Computed values

[DFT-PBEsol] CsK3In6 intermetallic (I4mm) (remark: doubtful: the cell and its end members may not have kept one structure): energy of mixing from Cs2In3 and K2In3 in the I4/mmm structure = 6.838 meV/atom